Computed values

r2SCAN run on rhombohedral SnGeMoSiO6 in R3 (remark: doubtful: it includes the strain energy of another functional's geometry) finished: ΔE_mix vs. R3 Sn2MoSiO6 and R3 Ge2MoSiO6 = -3.724 meV per atom